| formula | space group | case | theory | remark | result |
|---|---|---|---|---|---|
| RbLiPbS2 | C2/m | - | HSE | - | calculated single-layer band gap 2.97 eV |
| CsCuS4 | P212121 | P_S defect, at (0.15, 0.36, 0.85), Wyckoff 4a | HSE | - | E(0/1+) - E_VBM 0.58 eV; E_CBM - E(0/1+) 2.26 eV; E(1−/0) - E_VBM 1.51 eV; E_CBM - E(1−/0) 1.33 eV |
| quartz-type germanium dioxide | - | Mg_Ge defect | HSE | the host may rearrange around Mg_Ge(0) | defect magnetic moment μ in the q = 0 state 0 μB |
| BiFeO4 | I41md | - | r2SCAN+U | - | E_form -1.3 eV/atom |